Computed values

When RhO(chd) adsorbed on Rh(111) (chd: 1,3-cyclohexadiene) is calculated with rev-vdW-DF2, the shortest bond from adsorbate Rh to surface Rh is 2.59 Å, the shortest bond from adsorbate O to surface Rh is 2.01 Å, the longest Rh-C bond length within the adsorbate is 2.27 Å, the longest C-C bond length within the adsorbate is 1.54 Å and the Rh-O bond length within the adsorbate is 2.02 Å.